{"compound": "NaLiTeO4", "space_group": "I-4, no. 82", "system": "+2.4% strain along [110], no Poisson relaxation", "method": "G0W0+BSE", "binding energy of the first direct exciton [eV]": 2.710, "lowest optically allowed excitonic transition energy [eV]": 5.338, "index of refraction at 589 nm (excitons included)": 1.576}